DFT-PBE predicts that rhombohedral MgTiNi2Bi2 (R3m) has a lowest ω_opt(Γ) (< 0 if imaginary) of 72.27 cm-1.